First-principles data

DFT-r2SCAN gives Li4PbPdO6 (space group C2) an electron effective mass at 7° from [101] of 0.83 m₀, an electron effective mass me* along the b direction of 2.1 m₀ and an electron effective mass at 5° from [10−1] of 8.6 m₀.